{"formula": "PdCuAl2", "sg": "P4/mmm, No. 123", "xc": "r2SCAN", "CIELAB lightness L*": 81, "CIELAB a* (+ red, − green)": -1, "CIELAB b*": -1, "CIE 1976 a,b chroma": 1}
{"formula": "Ta2O5 (tantalum pentoxide)", "sg": "C2/m, No. 12", "xc": "r2SCAN", "mean atoms-in-molecules (AIM) basin volume for Ta [Å3]": 9.4, "mean atoms-in-molecules (AIM) basin volume for O [Å3]": 15.1}